DFT results

Formula	Space group	Case	Functional	Work of adhesion to Fe(001) by a learned potential, on a structure that it relaxed and DFT didn't [J/m²]
Zr5In7Ga5Sn3	Cccm	partner: Fe(001), face: (0 0 1)	a learned potential, on a structure that it relaxed and DFT didn't	4.15